- PtCu<sub>4</sub> in R-3m, rhombohedral: DFT-PBEsol electronic density of states near the Fermi level (within about 0.2 eV) 0.335 states/eV per atom
- MnSnO3 in R-3, on the lattice of MnGeO3: HSE03 computed bandgap 2.3 eV
- FePtNi<sub>6</sub> in P4/mmm, tetragonal, shear strain of +1.12% between the [100] and [001] directions: DFT-PBEsol magnetic moment 0.9 Bohr magnetons per atom
- ordered Cd<sub>0.75</sub>Hg<sub>0.25</sub>Te in Cm, monoclinic, (100) in-plane biaxial strain of -1%: DFT-PBEsol E<sub>strained</sub> − E<sub>unstrained</sub> 1.763 meV atom⁻¹, mean in-plane normal stress in the tension-positive convention -0.746 GPa
- Na2V6O15 in Cm: PBE+U unit cell dimension a 15.92 Å, b 3.685 Å, c 10.50 Å, β (conventional cell) 100.3 °
- GaB3As2Sb2 in P3m1: SevenNet-0 (machine-learned potential) minimum optical phonon frequency ω<sub>min</sub> at the Γ point (imaginary modes negative) 41.67 cm⁻¹
- chalcopyrite lithium indium telluride: DFT-PBE cell volume per atom 34 A^3/atom
- Sr2HfSnO6 in P4/mmm, at 6 GPa: DFT-PBEsol single-crystal elastic constant C33 387.6 GPa, single-crystal elastic constant C44 86.43 GPa
- B<sub>2</sub>NP in R3m, rhombohedral: HSE06@PBE computed bandgap 1.2 eV
- Li<sub>3</sub>Fe<sub>2</sub>CoO<sub>6</sub> in C2/m, monoclinic: DFT (r2SCAN) largest on-site spin moment 4.100 μB
- GaAl<sub>6</sub>As<sub>6</sub>Sb in R3m, rhombohedral: DFT-PBE E<sub>form</sub> -0.4 eV per atom
- ordered W<sub>0.5</sub>Mo<sub>0.5</sub>S<sub>0.5</sub>Se<sub>1.5</sub> in P3m1, trigonal, shear strain of +4.5% between the [1-100] and [11-20] directions: HSE06@PBE computed E<sub>g</sub> (direct) 2.042 eV
- ordered In<sub>0.25</sub>Ga<sub>0.75</sub>Se in P3m1, trigonal, uniaxial [11-20] strain of -0.75%: PBE+D3 computed bandgap 0.6 eV
- layered LiCoO2 in R-3m, -1% biaxial strain in the (11-20) plane: DFT-PBEsol minimum optical phonon frequency ω<sub>min</sub> at the Γ point (imaginary modes negative) 253.3 cm⁻¹
- Mo3WSe8 in Pmm2, +1.5% biaxial strain in the (010) plane: PBE+D3(BJ) cell volume per atom 20 A^3/atom
- strontium hafnate (SrHfO<sub>3</sub>) in Pnma, orthorhombic: DFT-PBEsol cell volume per atom 13 A^3/atom